Compound, Space group, Case, Method, Surface energy γ [J m-2]
Nb2NiSi2, No. 12, "(001) facet, without spin polarization", r2SCAN meta-GGA, 2.4
Ta2B, No. 140, (321) facet, r2SCAN meta-GGA, 3.5
Sr7Bi3O2, I4/mmm, (001) surface, r2SCAN+rVV10, 0.5
Ti2Ga5, No. 63, (041) facet, r2SCAN meta-GGA, 1.4
CaB2O4, Pbcn, (102) surface, r2SCAN meta-GGA, 0.6
LaIr4In6, I-42m, (110) surface, r2SCAN meta-GGA, 1.0
YPd2Si2, I4/mmm, (112) surface, DFT (PBEsol), 1.6
SrMg5Ge2, Immm, (010) surface, DFT-LDA, 0.8
Zr2CO, R-3m, (10-14) surface, r2SCAN meta-GGA, 1.7
Sc5Ge2, No. 15, (111) facet, r2SCAN meta-GGA, 1.3
Cr5(PO4)4, P-1, (01-2) surface, r2SCAN+U+rVV10, 1.0
Y4Sb3Se, No. 166, (01-18) facet, r2SCAN meta-GGA, 0.6